First-principles data

Q: What does r²SCAN give for La4Bi3Te (P2/c) (+0.5% biaxial strain in the (100) plane)?
A: The longest distance from Bi to its first shell of neighbours is 3.325 Å and the strain normal to the (100) plane is -0.508 %.

Q: What does r²SCAN give for Bi$_{2}$S$_{3}$ (bismuth sulfide) (Pccn) (+2.4% biaxial strain in the (001) plane)?
A: The longest distance from Bi to its first shell of neighbours is 3.716 Å and the strain normal to the (001) plane is -0.131 %.

Q: What does r2SCAN+D3(BJ) give for BiS$_{2}$ (bismuth disulfide) (C2/m) (-1.6% uniaxial strain along [001])?
A: The longest distance from Bi to its first shell of neighbours is 3.386 Å and the mean transverse strain is 0.232 %.

Task: estimate the rVV10 result for BiSe2 (P-1).
Answer: longest distance from Bi to its first shell of neighbours 3.315 Å

Task: estimate the r²SCAN result for Bi$_{2}$SbSc$_{6}$Te$_{3}$ (C2/m) (-4.5% biaxial strain in the (001) plane).
Answer: longest distance from Bi to its first shell of neighbours 2.924 Å and strain normal to the (001) plane 4.707 %

Q: What does r²SCAN give for low-temperature monoclinic BaBiO3 (P21/c) (+3% biaxial strain in the (001) plane)?
A: The longest distance from Bi to its first shell of neighbours is 2.377 Å and the strain normal to the (001) plane is -1.880 %.

Q: What does r²SCAN give for Li12As2BiP (Imm2)?
A: The longest distance from Bi to its first shell of neighbours is 2.941 Å.

Task: estimate the HSE result for intermetallic Cs$_{2}$AuBi (Cmcm) (-1.5% biaxial strain in the (001) plane).
Answer: longest distance from Bi to its first shell of neighbours 2.745 Å and strain normal to the (001) plane 1.646 %

Task: estimate the r²SCAN result for BaSrBi$_{4}$O$_{12}$ (barium strontium bismuth oxide) (C2/m) (-1.6% biaxial strain in the (001) plane).
Answer: longest distance from Bi to its first shell of neighbours 2.128 Å and strain normal to the (001) plane 1.742 %